Computed values

## Cs2Ge3Te5 (#12), Sr at the Cs position, 1 out of 6
MS1 results
remark: doubtful: it includes the strain energy of another functional's geometry
ΔE_sub: -0.7 eV

## Hf5P8Sc3 (#166)
TPSS results
remark: doubtful: it includes the strain energy of another functional's geometry
E_form: -1.4 eV/atom

## thortveitite-type Lu2O7Si2, Rh at the Si position, x_Rh = 25%
LAK results
cell spin magnetic moment: 1 μ_B
largest local magnetic moment (spin contribution): 0.559 μ_B

## Cl2O2Pb2Sr (#12), neutral vacancy on the Pb sublattice, 28-atom cell, chemical potentials of the pure elements
HSE06 hybrid DFT results
remark: doubtful: it includes the strain energy of another functional's geometry
ΔEf: 4.2 eV